According to r2SCAN, Cu diffusion within the Σ5 symmetric tilt grain boundary with (210) boundary plane and [001] tilt axis in fcc Rh (remark: this method missed its lab check) has a relative stability of substitutional Cu (energy above the lowest-energy Cu state there) of 0.00 eV, a ΔE(Cu_Rh–V_Rh) vs. the lowest-energy Cu configuration there of 1.14 eV and a relative stability of the Cu interstitial/interstitialcy (energy above the lowest-energy Cu state there) of 0.30 eV.